First-principles data

r2SCAN+rVV10 run on clean (0001) facet of Ru, inhibitor layer of benzenethiol (bound by PhSH → C6H5* + S* + ½ H2), surface cell area 1.57 nm², 0.6 molecules nm⁻² (remark: the first product reacted further; this form may be reached only by further steps) finished: workfunction = 4.62 eV